First-principles data

rubidium lanthanum cerium sulfide (Rb2LaCeS4) [P2/m, No. 10] | r2SCAN+rVV10 | electron density of states mass: 1.9 m_e | effective density of conduction states at 300 K: 6.6e+19 per cm³ | distance to the next conduction band of its spin: 0.02 eV | distance to the conduction bottom of the other spin: 0.07 eV | hole density of states mass: 15 m_e | effective density of valence states at 300 K: 1.5e+21 per cm³
rubidium zinc manganese chloride (RbZn2MnCl8) [P-1, No. 2] | r2SCAN+U+rVV10 | nearest neighbours (Zn–Cl): 2.19 Å | nearest neighbours (Mn–Cl): 2.34 Å | nearest neighbours (Rb–Cl): 3.48 Å
lithium tin oxide (Li4SnO4) [Cmcm, No. 63] | r²SCAN | electron mass (along a): 0.53 m_e | electron mass (along b): 0.55 m_e | electron mass (along c): 0.58 m_e
barium neptunium plutonium oxide (Ba3Np2PuO9) [P-3m1, No. 164] | r2SCAN+U | largest spin moment within a sphere: 3.55 μB
Sc3C2 [R-3c] | r²SCAN | colour CIELAB (L*): 69 | colour CIELAB (a*): 1 | colour CIELAB (b*): 6 | colour CIELAB (C*): 6
lanthanum iron tungsten oxide (LaFeWO6) [Pc, No. 7] | r2SCAN+U | mean Bader basin volume (La): 17.3 Å³ | mean Bader basin volume (Fe): 7.4 Å³ | mean Bader basin volume (W): 8.4 Å³ | mean Bader basin volume (O): 13.6 Å³
ScGeSbO6 [P42nm] | r²SCAN | formation energy: -2.3 eV per atom
V6Ge2B [P-62m, No. 189] | r²SCAN | states at the Fermi level: 0.58 per eV per atom
lanthanum thulium indium oxide (La2TmInO6) [P2_1/c, No. 14] | r2SCAN shifted to the HSE06 gap | refractive index at 589 nm (nearly perpendicular to the ab plane): 2.02 | refractive index at 589 nm (along b): 2.05 | refractive index at 589 nm (at 4° from a): 2.06
TmSc2In3Te6 [C2/m] | r2SCAN+rVV10 | formation energy: -1.0 eV per atom
rock-salt germanium selenide [Fm-3m, No. 225] | r²SCAN | colour CIELAB (L*): 89 | colour CIELAB (a*): -7 | colour CIELAB (b*): 4 | colour CIELAB (C*): 8
Ba-Al-Bi compound Ba3Al2Bi4 [C2/c, No. 15] | r2SCAN+rVV10 shifted to the HSE06 gap | refractive index at 589 nm (at 3° from a): 3.81 | refractive index at 589 nm (along b): 4.12 | refractive index at 589 nm (nearly perpendicular to the ab plane): 4.28
Cr-Ni-Rh compound CrNi5Rh2 [I4/mmm, No. 139] | r²SCAN | site moments (Cr): -2.78 μB | site moments (Rh): 0.74 μB
uranium niobium oxide (UNb2O6) [C2/m, No. 12] | r2SCAN+U | mean electron effective mass: 6.10 electron masses
La6CO5 [C2/m, No. 12] | r²SCAN | elastic constant (C11): 208 GPa | elastic constant (C12): 78.4 GPa | elastic constant (C13): 89.2 GPa | elastic constant (C22): 210 GPa | elastic constant (C23): 89.2 GPa | elastic constant (C33): 199 GPa
ZrRu3B2 [P6/mmm] | r²SCAN | absorption of a small sphere in water (400 to 700 nm): 12 μm²/μm³ | absorption of a small sphere in water (700 to 1350 nm): 5.8 μm²/μm³
Zr4ON3 [Cmmm, No. 65] | r²SCAN (remark: metallic, and in good metals electrons carry most of the heat) | electronic thermal conductivity by Wiedemann Franz at 300 K: 25 W/(m K) | bulk over shear modulus: 1.86 | longitudinal sound speed: 7.54 km/s | transverse sound speed: 4.22 km/s | mean sound speed: 4.70 km/s | Debye temperature: 609 K | minimum lattice thermal conductivity: 1.7 W/(m K)
BaCuAsS3 [Pbam, No. 55] | r2SCAN + SOC | valence spin splitting: 0.00 meV | valence spin splitting coefficient α: 0.00 eV Å | conduction spin splitting: 0.00 meV | conduction spin splitting coefficient α: 0.00 eV Å
Sr2AgAuBi2 [P3m1] | r2SCAN+rVV10 | sunlight absorbed by an opaque piece: 53 % | daylight through a 10 nm film: 13 % | width of hyperbolic range: 0.00 eV | mean interband ε2 from 800 to 2500 nm: 8.3
Hf-Ni-Ga compound HfNiGa [P-62m, No. 189] | r²SCAN | colour CIELAB (L*): 79 | colour CIELAB (a*): -1 | colour CIELAB (b*): 1 | colour CIELAB (C*): 1
Ni-Cu-Ga compound Ni9CuGa2 [P4/mmm, No. 123] | r²SCAN | log moment slope with log volume: 1.05 | hydrostatic bulk modulus: 203 GPa
titanium cobalt telluride (Ti3CoTe) [P2_1/m, No. 11] | r²SCAN | field gradient Vzz (Co): 4.70 ×10²¹ V/m² | field gradient's asymmetry (Co): 0.30 | quadrupole coupling size (Co): 47.8 MHz | highest NQR line (Co): 10.1 MHz | field gradient Vzz (Te): 7.44 ×10²¹ V/m² | field gradient's asymmetry (Te): 0.83
Eu-Mg-Bi compound EuMg2Bi2 [P-3m1, No. 164] | r2SCAN+rVV10 | mean electron effective mass: 0.31 electron masses
Mg-Ag-Ga compound Mg3Ag7Ga2 [I4/mmm, No. 139] | r²SCAN | colour CIELAB (L*): 89 | colour CIELAB (a*): -1 | colour CIELAB (b*): 6 | colour CIELAB (C*): 6